## zinc oxide, vanadium substitutional on Zn, most stable geometry for each charge state
DFT-r2SCAN results
remark: not checked against measurements
lowest principal value of the force dipole tensor at defect charge q = +3, Fermi level at the top of the valence band (positive when it dilates the crystal): 11.7 eV
median eigenvalue of P_ij for q = +3 and E_F = E_v (positive = lattice expansion): 15.1 eV
maximum eigenvalue of the elastic dipole tensor P_ij for q = +3 and E_F = E_VBM (positive = expansive): 15.1 eV

## reaction SiH3N(CH3)2* → N(CH3)2* + SiH3* on Ru/Si-terminated CsCl-type RuSi(110) precovered with 12.3 O per nm², lateral cell area: 0.97 nm²
r2SCAN+rVV10//rev-vdW-DF2 results
remark: the same calculation in rev-vdW-DF2 missed its lab check on clean surfaces' barriers; the surface itself rearranges; counts from the reactant's rearranged layer; the top may be too high, as its layer is in a higher form than the reactant's; the search may have missed a lower arrangement of the layer; may include a further rebuilding of the surface; it binds differently on the clean surface
change in transition-state energy from the clean surface, with both energies relative to the gas: 2.94 eV

## B-niobium pentoxide, Co substitutional on Nb (Co_Nb), dopant-favourable growth limit, (Δμ_Co, Δμ_Nb) = (-1.77, -7.36) eV with respect to the elements
r2SCAN with HSE06 band edges results
remark: not checked against measurements
formation energy in the -1 charge state with the Fermi level at the valence band maximum: 4.96 eV
formation energy in the -2 charge state with the Fermi level at the valence band maximum: 6.73 eV
formation energy in the -3 charge state with the Fermi level at the valence band maximum: 9.49 eV
defect formation energy E^f for a mid-gap Fermi level: 2.67 eV

## Ge4Se3S [P-1], Pt substitutional on Ge (Pt_Ge), ordered alloy, Wyckoff site 2i with 1 S and 2 Se neighbors at an average distance of 2.53 Å, chemical potentials of the pure elements
rev-vdW-DF2 with HSE06 band edges results
remark: not checked against measurements
defect formation energy E^f for a mid-gap Fermi level: 1.02 eV
q minimizing the formation energy E_f(q) at E_F = E_g/2 above the VBM: -2 e